First-principles data

## wurtzite GaAs [P6_3mc], -2.4% uniaxial strain along [1-100], other dimensions held
GFN1-xTB (tight binding) results
minimum optical phonon frequency ω_min at the Γ point (imaginary modes negative): 44.47 cm^-1

## Fe2PtPd3Ni2 [Pmm2]
EAM (force field) results
minimum optical phonon frequency ω_min at the Γ point (imaginary modes negative): 100.8 cm^-1

## LaTaO4 [P2/c], +1% uniaxial strain along [001]
DFT-PBEsol results
minimum optical phonon frequency ω_min at the Γ point (imaginary modes negative): 102.3 cm^-1

## Pt4GeSi3 [R3m]
PET-OMat-S (machine-learned potential) results
minimum optical phonon frequency ω_min at the Γ point (imaginary modes negative): -55.81 cm^-1

## Ti3V3C4Si2 [P3m1]
SevenNet-l3i5 (machine-learned potential) results
minimum optical phonon frequency ω_min at the Γ point (imaginary modes negative): 66.95 cm^-1

## Ba2ZnSO6 [Fm-3m]
MACE-MPA-0 (machine-learned potential) results
minimum optical phonon frequency ω_min at the Γ point (imaginary modes negative): 80.78 cm^-1

## LiCuS [F-43m]
PBEsol+U results
minimum optical phonon frequency ω_min at the Γ point (imaginary modes negative): 180.2 cm^-1
relative permittivity ε_r (electronic contribution, averaged over directions): 6.361

## Pb2SbI [P4/mmm]
PET-MAD-S 1.6 (machine-learned potential) results
minimum optical phonon frequency ω_min at the Γ point (imaginary modes negative): -63.40 cm^-1

## WReO6, isolated sheet
DFT-PBE results
minimum optical phonon frequency ω_min at the Γ point (imaginary modes negative): 53.46 cm^-1

## HfW3Si4 [Pmm2]
PET-OMAD-S (machine-learned potential) results
minimum optical phonon frequency ω_min at the Γ point (imaginary modes negative): 52.36 cm^-1

## Cu2TeSe [P-6m2], -3% biaxial strain in the (0001) plane
MACE-MPA-0 (machine-learned potential) results
remark: doubtful: it relaxed to a cell whose proportions differ from the given one's by over 8%
minimum optical phonon frequency ω_min at the Γ point (imaginary modes negative): 76.35 cm^-1

## Li2CuSb [F-43m]
PET-MAD-S 1.6+D3(BJ) (machine-learned potential) results
minimum optical phonon frequency ω_min at the Γ point (imaginary modes negative): 135.9 cm^-1

## Ta3NbIr8 [P3m1]
PET-OMat-S (machine-learned potential) results
minimum optical phonon frequency ω_min at the Γ point (imaginary modes negative): -87.69 cm^-1

## 4H-Ge [P63/mmc], +0.75% biaxial strain in the (0001) plane
Tersoff (force field) results
minimum optical phonon frequency ω_min at the Γ point (imaginary modes negative): 74.28 cm^-1

## Si2CO6 [C2]
DFT (LDA) results
minimum optical phonon frequency ω_min at the Γ point (imaginary modes negative): 135.2 cm^-1
relative permittivity ε_r (electronic contribution, averaged over directions): 2.806

## Al2AsSb [R3m], +0.8% biaxial strain in the (10-10) plane
DFT-PBE results
minimum optical phonon frequency ω_min at the Γ point (imaginary modes negative): 60.55 cm^-1

## W4Se7Te [P3m1]
PBE+D3(BJ) results
minimum optical phonon frequency ω_min at the Γ point (imaginary modes negative): 17.81 cm^-1

## PbSe, isolated sheet
MACE-MPA-0 (machine-learned potential) results
minimum optical phonon frequency ω_min at the Γ point (imaginary modes negative): 32.33 cm^-1

## MgZnO2 [P3m1], -0.8% uniaxial strain along [11-20]
DFT-PBE results
minimum optical phonon frequency ω_min at the Γ point (imaginary modes negative): 129.0 cm^-1
relative permittivity ε_r (electronic contribution, averaged over directions): 3.762

## marcasite-type RuP2, +2% uniaxial strain along [100]
DFT-r2SCAN results
minimum optical phonon frequency ω_min at the Γ point (imaginary modes negative): 192.8 cm^-1

## Mg4HfSiO8 [C2/m]
MACE-MPA-0 (machine-learned potential) results
minimum optical phonon frequency ω_min at the Γ point (imaginary modes negative): 107.3 cm^-1

## SnSiC2 [P3m1], -1.5% biaxial strain in the (0001) plane
MACE-MPA-0 (machine-learned potential) results
minimum optical phonon frequency ω_min at the Γ point (imaginary modes negative): 159.0 cm^-1

## La2Si2O7 [Fd-3m], -2.4% uniaxial strain along [001]
MACE-MPA-0+D3(BJ) (machine-learned potential) results
minimum optical phonon frequency ω_min at the Γ point (imaginary modes negative): 49.35 cm^-1

## InB3Sb4 [P-43m]
PET-MAD-S 1.6 (machine-learned potential) results
minimum optical phonon frequency ω_min at the Γ point (imaginary modes negative): 77.25 cm^-1

## TiSn2HfO8 [P-1]
DFT-PBEsol results
minimum optical phonon frequency ω_min at the Γ point (imaginary modes negative): 78.33 cm^-1

## B2 RuAl [Pm-3m], -1% uniaxial strain along [111]
PET-OMAD-S (machine-learned potential) results
minimum optical phonon frequency ω_min at the Γ point (imaginary modes negative): 313.9 cm^-1

## wurtzite AlAs [P63mc], +3% biaxial strain in the (0001) plane
PBE+D3(BJ) results
minimum optical phonon frequency ω_min at the Γ point (imaginary modes negative): 68.52 cm^-1

## Cs2CuScBr6 [P4/mmm]
PET-OMAD-S (machine-learned potential) results
minimum optical phonon frequency ω_min at the Γ point (imaginary modes negative): -26.23 cm^-1

## NbMo2 [P-3m1], +3.6% biaxial strain in the (0001) plane, other dimensions held
PET-OMAD-S (machine-learned potential) results
minimum optical phonon frequency ω_min at the Γ point (imaginary modes negative): 169.1 cm^-1

## CrB-type NiB, -1.5% uniaxial strain along [001]
PET-MAD-S 1.6 (machine-learned potential) results
minimum optical phonon frequency ω_min at the Γ point (imaginary modes negative): 191.2 cm^-1

## TaN [P6_3/mmc], -4.5% biaxial strain in the (0001) plane, other dimensions held
optB88-vdW results
minimum optical phonon frequency ω_min at the Γ point (imaginary modes negative): 161.3 cm^-1

## ScInO3 [R3c]
CHGNet 0.3.0 (machine-learned potential) results
minimum optical phonon frequency ω_min at the Γ point (imaginary modes negative): 113.5 cm^-1